First-principles data

compound; space group; case; method; remark; substitution energy E_sub [eV]
ZrSiC2; P63mc; La substituting for Zr, 1 in 8; PBE; -; 2.72
Ti2CGe MAX phase; -; substitutional molybdenum impurity at the titanium site (Mo_Ti), substitution level 1/16; PET-OMat-S (machine-learned potential); -; 1.11
Cu4SnP10; R3m; substitutional selenium impurity at the phosphorus site (Se_P) (site 1 of 4), substitution level 1/20; LDA; doubtful: it includes the strain energy of another functional's geometry; 0.76
Ge2PBr; -; substitutional iodine impurity at the bromine site (I_Br) in a sheet, substitution level 1/8; PET-OMat-S (machine-learned potential); -; 0.40
Ti9WGe6; Amm2; substitutional aluminum impurity at the germanium site (Al_Ge) (site 2 of 4), substitution level 1/12; SevenNet-0 (machine-learned potential); -; 0.98
Mo2SeTe3; P3m1; Sb substituting for Te (site 6 of 6), 1 in 18; PET-OMat-S (machine-learned potential); doubtful: it includes the strain energy of another functional's geometry; 0.86
GaTeCl; -; Si substituting for Ga in a sheet, 1 in 12; r2SCAN+D3(BJ)-ATM; doubtful: it includes the strain energy of another functional's geometry; 1.88
Hf4TiN5; I4/mmm; substitutional zirconium impurity at the hafnium site (Zr_Hf) (site 2 of 2), substitution level 1/20; r2SCAN; -; -0.05